First-principles data

Ag3 Co10 Pd1 in Pm, no. 6
functional: PBE
avg. distance from Pd to its 12 NNs: 2.676 angstrom
avg. distance from Ag to its 12 NNs: 2.708 angstrom

NiPd3AgCuIn2 in Pm
functional: PBEsol
avg. distance from Pd to its 12 NNs: 2.775 angstrom